intermetallic Zr2CoIr (space group Amm2, orthorhombic); r2SCAN; average QTAIM charge of Zr: 1.54 e; average QTAIM charge of Co: -1.13 e; average QTAIM charge of Ir: -1.96 e
lithium uranium sulfide Li4US5 (space group I4/m, tetragonal); HSE06; theoretical electronic band gap: 2.06 eV
potassium beryllium indium chloride KBeInCl4 (space group P2_1/m, monoclinic); r2SCAN+rVV10; CBM effective mass: 2.80 m0
intermetallic Cu2InSn2 (space group C2/c, monoclinic); r2SCAN; Cu 3d orbital occupancy per atom: 9.7; band center ε_3d − EF of occupied Cu states: -3.68 eV; In 5s orbital occupancy per atom: 1.4; band center ε_5s − EF of occupied In states: -5.06 eV; In 5p orbital occupancy per atom: 2.0; band center ε_5p − EF of occupied In states: -3.42 eV
La2Au4InSn3 (space group P-4m2); r2SCAN; Sn 5p orbital occupancy per atom: 2.9; band center ε_5p − EF of occupied Sn states: -3.27 eV
NpRu2 (space group Fd-3m); r2SCAN; principal component of the electric field gradient at the neptunium site: 0.00 ×10²¹ V/m²; principal component of the electric field gradient at the ruthenium site: -6.80 ×10²¹ V/m²; η of the EFG at Ru: 0.00; abs(CQ) for Ru: 75.6 MHz; highest pure quadrupole resonance frequency of ruthenium: 22.7 MHz
Cm2SnI2 (space group P-3m1, trigonal); r2SCAN+rVV10 shifted to the HSE06 gap; refractive index at 589 nm (E ⊥ c): 1.88; refractive index nc at 589 nm: 3.09
intermetallic La2IrSn4 (space group Amm2, orthorhombic); r2SCAN; absorption cross section per particle volume (C_abs/V) for a small sphere immersed in water, 400 to 700 nm: 14 μm²/μm³; absorption cross section per particle volume (C_abs/V) for a small sphere immersed in water, 700 to 1350 nm: 6.4 μm²/μm³
CuAuSeS3 (space group P21/m); r2SCAN; linear pressure coefficient of Eg: -16.4 meV/GPa; theoretical hydrostatic deformation potential of the gap (dE_g/dlnV): 0.59 eV; theoretical hydrostatic deformation potential of the lowest direct gap (dE/d ln V): -0.18 eV; bulk modulus: 36.0 GPa
intermetallic Ca6Ag2Ga (space group Fmmm, orthorhombic); r2SCAN; Ca–Ag nearest-neighbor distance: 3.15 Å; Ca–Ga nearest-neighbor distance: 3.16 Å
intermetallic ThBeSn (space group P6_3/mmc, hexagonal); r2SCAN; interband ε2 at 0.5 eV: 42; interband ε2 at 0.75 eV: 38; interband ε2 at 1 eV: 29; interband ε2 at 1.25 eV: 26; interband ε2 at 1.5 eV: 29; interband ε2 at 2 eV: 15
KOsO4 (space group I41/a); r2SCAN shifted to the HSE06 gap; refractive index at 589 nm (E ⊥ c): 1.90; refractive index nc at 589 nm: 2.04
C10H14INO3 (space group P-1, triclinic); r2SCAN+rVV10; shear modulus μ: 5.2 GPa; elastic modulus (E): 13.5 GPa; negative ratio of transverse to axial strain: 0.31; density: 1.94 g/cm3; bulk modulus: 11.4 GPa; universal anisotropy index A^U: 3.2
BaCu2Al (space group P63/mmc); r2SCAN; Cu–Al nearest-neighbor distance: 2.50 Å; Ba–Cu nearest-neighbor distance: 3.18 Å
Cu8Si (space group I4/mmm); r2SCAN; bulk resistivity times mean free path along the axis where the product is largest: 9.21 ×10⁻¹⁶ Ω m²
intermetallic Sc3Au4Ga2 (space group C2/m, monoclinic); r2SCAN; Drude plasma frequency: 4.46 eV; r.m.s. Fermi speed: 5.84 ×10⁵ m/s; ρλ: 15.3 ×10⁻¹⁶ Ω m²; min. plasma freq.: 3.48 eV; ωp,max: 5.41 eV; product of resistivity and electron mean free path along the most favourable axis: 10.4 ×10⁻¹⁶ Ω m²
thallium chromium uranium sulfide Tl3CrU2S6 (space group C2/m, monoclinic); r2SCAN+rVV10; Cr–S nearest-neighbor distance: 2.51 Å; U–S nearest-neighbor distance: 2.71 Å; Tl–S nearest-neighbor distance: 3.16 Å
MgCrSF5 (space group P-1, triclinic); r2SCAN+U; average QTAIM charge of Mg: 1.80 e; average QTAIM charge of Cr: 1.98 e; average QTAIM charge of S: 0.13 e; average QTAIM charge of F: -0.78 e
intermetallic MgHf3Ni8 (space group R3m, rhombohedral); r2SCAN; interband ε2 at 3 eV: 14; interband ε2 at 5 eV: 8.0
GaH4Br (space group P1); r2SCAN + SOC; r2SCAN+SOC band gap: 3.04 eV
Pd8PtAl2 (space group C2/m); r2SCAN; interband ε2 at 3 eV: 10; interband ε2 at 5 eV: 4.9
La4As3Se (space group I4/mmm); r2SCAN+rVV10; theoretical electronic band gap: 0.00 eV
TiNiIn (space group P-62m); r2SCAN; Curie-Weiss temperature θCW: 105 K
Sc2HfN2 (space group R-3m); HSE06; largest sphere-integrated Sc moment magnitude: 0.14 Bohr magnetons